DFT results

crystal	system	theory	remark	segregation energy at the most favorable site relative to the corresponding bulk RuAl site, negative if segregating [eV]
S substituting for Al at the Σ5 (210)[001] symmetric tilt grain boundary in CsCl-type RuAl	0.84 solute atoms per nm²	r2SCAN meta-GGA	not checked against measurements	-1.03